MoFeSi2 [P21, #4], (100) surface plane, t_film = 13.9 Å by PBE (remark: doubtful) → E_vac − EF 3.63 eV
ordered In0.5Ga0.5S [R3m, #160], freestanding sheet, 2 ML by PET-OMat-S+D3(BJ) (machine-learned potential) → energy of cleavage 0.31 J m⁻²
B2 AuLu [Pm-3m, #221], (110) surface plane, t_film = 9.8 Å by LDA (VWN) (remark: doubtful: it includes the strain energy of another functional's geometry) → surface energy per unit area 1.28 J m⁻²
GeSi4C [Imm2, #44] by revPBE (remark: doubtful: it includes the strain energy of another functional's geometry) → formation enthalpy 0.32 eV per atom
BiVO4 [P4/nbm], (100) surface, 5.6 Å film by PBEsol → surface energy per unit area 0.18 J m⁻²
Mg3STe2 [P-3m1], (11-20) surface, 4.0 Å film by PBEsol → average nearest-neighbor distance ⟨dNN⟩ 2.553 Å, slab thickness d between the centres of the outermost atoms 2.864 Å, minimum distance between any two atoms 2.393 Å
Rh2MnO4 [Fd-3m, #227] by MACE-MPA-0 (machine-learned potential) (remark: not the ground state) → cell volume per atom 11.9 Å3/atom
LaCeTe6 [Amm2, #38], freestanding sheet, 1-layer by PBE+D3(BJ) → largest local magnetic moment (spin contribution) 0.547 μ_B
In3Ni2 [P-3m1, #164], In-site Cd (6-fold site), 1/18 substitution by r2SCAN (remark: doubtful: it includes the strain energy of another functional's geometry) → substitution energy E_sub 0.38 eV
CdI2-type FeBr2 [P-3m1, #164], freestanding sheet, 1-layer by LDA → E_vac − EF 5.39 eV
MoPO5 [P4/n, #85] by HSE06@PBE (remark: doubtful) → theoretical widest DOS gap near the Fermi level EF 2.367 eV
GaAl5As6 [Pmm2], neutral As-on-Al antisite (site 3 of 3), 24-atom cell, from the pure elements by PBEsol → formation energy 2.19 eV
AgBaAs [P63/mmc, #194], (11-20) surface plane, t_film = 6.8 Å by PET-OMAD-S (machine-learned potential) → surface energy per unit area 0.77 J m⁻²
RuLa2LiO6 [P21/c, #14], (010) surface plane, t_film = 11.6 Å by r2SCAN+D3(BJ)-ATM (remark: not the ground state; doubtful: it includes the strain energy of another functional's geometry) → surface energy per unit area 1.43 J m⁻²
Ga10AlInP10As2 [P1] by PBEsol → crystallographic density Dx 4.255 g/cm3, average nearest-neighbor distance ⟨dNN⟩ 2.317 Å, unit-cell parameter a 7.766 Å, lattice parameter b 7.874 Å, unit-cell parameter c 10.28 Å, average distance from Al to its 4 nearest neighbors 2.414 Å
CdMg5SeTe5 [Cm, #8] by PBEsol → formation enthalpy -0.80 eV per atom